DFT results

- Mn segregant at the N-terminated Ru(0001)/TiN(111) coincidence interface, energetically preferred site, 1.01 nm² of interface per solute atom, 16:13 surface cells matched at 13.9°, mismatch strain of 0.3% and 0.3% taken up by TiN: r2SCAN meta-GGA (remark: an idealized interface, with no sites tried inside the TiN) minimum Mn-N distance from the solute 2.14 Å, minimum Mn-Ru distance from the solute 2.68 Å, minimum Mn-Ti distance from the solute 2.91 Å, Bader charge of the Mn solute 1.00 e, Hirshfeld magnetic moment of the manganese solute 3.63 μB, V_Vor(Mn solute) 12.7 Å^3